## gaseous V(NCO)4, name: tetrakis(isocyanato)vanadium
ωB97M-V//ωB97X-D3(BJ) results
proportion of V 3d character in the extra electron's orbital in the optimised anion structure: 67 %
proportion of N 2p character in the extra electron's orbital in the optimised anion structure: 15 %
proportion of O 2p character in the extra electron's orbital in the optimised anion structure: 9 %
proportion of C 2p character in the extra electron's orbital in the optimised anion structure: 7 %
RMS orbital radius of the additional electron in the relaxed negative ion: 1.8 Å